Calculated properties

Task: estimate the PET-OMat-S (machine-learned potential) result for C3N4Ti7 (I4mm, #107) (+2% biaxial strain in the (001) plane).
Answer: volume 10.2 Å³/atom

Q: What does PET-MAD-S 1.6 (machine-learned potential) give for AsCa2Li2P (Pmm2, #25)?
A: The volume is 20.6 Å³/atom.

Q: What does PET-OMAD-S+D3(BJ) (machine-learned potential) give for Ga8SSe7 (P3m1, #156)?
A: The volume is 22.5 Å³/atom.

Task: estimate the CHGNet 0.3.0 (machine-learned potential) result for CdZnW2O8 (P2) (+0.8% uniaxial strain along [001]).
Answer: volume 12.5 Å³/atom